Simulation summary

Q: What does HSE06+D3 give for CO2 [Pbcn] (at 2 GPa)?
A: The calculated band-gap energy is 8.5 eV.

Q: What does LDA give for triclinic PdO2F2 [P-1] (remark: doubtful: it includes the strain energy of another functional's geometry)?
A: The formation energy per atom is -1.0 eV atom⁻¹.

Q: What does PBEsol give for tetragonal NiNbGe2 [P4/nmm] (no spin)?
A: The a is 3.654 Å, the unit cell dimension c is 8.725 Å, the ρ is 8.465 g/cc and the mean distance to the closest neighbouring atom is 2.507 Å.

Q: What does PBEsol give for In5GaP2As4 [P4mm] (at 3 GPa)?
A: The density of states within about 0.4 eV of the Fermi energy is 0.462 states/eV per atom.

Q: What does r2SCAN+rVV10 give for CdI2-type magnesium iodide?
A: The lowest Γ-point phonon frequency excluding acoustic modes (imaginary reported as negative) is 66.61 cm^-1.

Q: What does PBEsol give for orthorhombic Ti5NbCo6 [Immm]?
A: The lowest Γ-point phonon frequency excluding acoustic modes (imaginary reported as negative) is 77.14 cm^-1.

Task: estimate the r2SCAN+D3(BJ) result for C12H11Cl3CoN6 [P-1] (at 0.5 GPa).
Answer: longest Cl bond length in the first coordination shell 2.532 Å and ΔV/V0 -3.393 %

Q: What does HSE06 give for BiSbSe3 [P-1] (remark: doubtful: it includes the strain energy of another functional's geometry)?
A: The total energy with respect to the P21/m-ordered phase is -7.058 meV per atom.

Q: What does RS-DDH give for CH4N2S [P4/nmm]?
A: The calculated minimum direct band gap is 6.597 eV.

Q: What does r2SCAN give for tetragonal CaNiO [P42/mmc] (on the lattice of CaNiN) (remark: doubtful: the average over energy may be far from the value at the Fermi level itself, and can even change the other way)?
A: The density of states within about 0.2 eV of the Fermi energy is 0.327 states/eV per atom.

Q: What does HSE06 give for tetragonal Ga4AlP5 [I-4m2] (at 1.5 GPa)?
A: The E_onset (α = 10 μm⁻¹) is 3.596 eV, the 589 nm reflectivity is 26.50 %, the index of refraction at 589 nm is 3.122, the absorption index k at 589 nm is 0.000 and the absorption index k at 193 nm is 2.984.

Q: What does LDA give for cubic LaMgAl4 [F-43m]?
A: The density of states within about 0.2 eV of the Fermi energy is 0.914 states/eV per atom.

Q: What does PBEsol give for tetragonal Ti2CrIr2NiGa2 [P-4m2]?
A: The lowest Γ-point phonon frequency excluding acoustic modes (imaginary reported as negative) is 92.37 cm^-1.

Task: estimate the r2SCAN result for RbCuGeF6 [P312].
Answer: atomic volume 17 Å^3/atom

Task: estimate the LDA result for tetragonal YAu4Hg2 [I4/mmm].
Answer: formation energy per atom -0.4 eV atom⁻¹

Q: What does r2SCAN+SOC give for CsCl-type MnPd (-3% biaxial strain in the (111) plane) (remark: not the ground state)?
A: The density of states within about 0.2 eV of the Fermi energy is 0.491 states/eV per atom, the maximum site-projected spin moment is 4.065 μB and the magnitude of the largest atomic orbital magnetic moment is 0.025 μB.
In the lab, unstrained MnPd (CuAuI type, P4/mmm) shows an ordered moment of 4.4 μB (for Mn, 298 K, neutron diffraction).

Task: estimate the PBEsol result for orthorhombic Hf2RuPt [Pmmm] (remark: doubtful: it relaxed to a cell whose proportions differ from the given one's by over 8%).
Answer: formation energy per atom -0.8 eV atom⁻¹

Task: estimate the r2SCAN+D3(BJ) result for monoclinic VB2F8 [C2/m].
Answer: a 9.380 Å, b-axis lattice constant 5.679 Å, unit cell dimension c 4.856 Å, ρ 2.953 g/cc, mean distance to the closest neighbouring atom 1.460 Å and conventional unit cell angle β 102.6 degrees

Q: What does HSE06 give for Sr2MnN2O8 [C2/m]?
A: The atomic volume is 13 Å^3/atom.

Q: What does PET-OMat-S (machine-learned potential) give for hexagonal Li2NbVSe4 [P-6m2]?
A: The VRH shear modulus G is 39.66 GPa, the aggregate Young's modulus Y (VRH) is 98.30 GPa, the elastic tensor component C11 is 128.3 GPa, the elastic tensor component C12 is 45.28 GPa, the elastic tensor component C13 is 30.39 GPa and the elastic tensor component C33 is 103.1 GPa.

Q: What does WC give for tetragonal Sr2RhPt3Si4 [P-4m2]?
A: The atomic volume is 18 Å^3/atom.

Q: What does r2SCAN+D3(BJ) give for 2H-tantalum disulfide (-1.2% uniaxial strain along [1-100])?
A: The density of states within about 0.2 eV of the Fermi energy is 0.747 states/eV per atom, the total energy per atom referenced to zero strain is 1.601 meV per atom and the uniaxial stress (tension positive) is -2.287 GPa.

Task: estimate the MACE-MPA-0+D3(BJ) (machine-learned potential) result for orthorhombic Au2ZnSiSe4 [Pmn21] (-2% uniaxial strain along [001]).
Answer: atomic volume 23 Å^3/atom

Q: What does PET-OMat-S (machine-learned potential) give for trigonal Ta4Mo2C3 [P3m1] (on the lattice of Ta4Cr2C3)?
A: The elastic tensor component C44 is 130.3 GPa, the VRH Poisson's ratio is 0.312, the polycrystalline longitudinal sound velocity is 6.136 km/s, the transverse sound velocity vt of the polycrystalline aggregate is 3.209 km/s and the Debye temperature from elastic wave velocities is 458.8 K.